| crystal | symmetry | functional | K0 [GPa] |
|---|---|---|---|
| Sc8Bi3SbS4 | Fmm2 | PET-OMAD-S (machine-learned potential) | 73 |
| Ru1 Sc2 Zn2 | I4/mmm, #139 | DFT-PBEsol | 105 |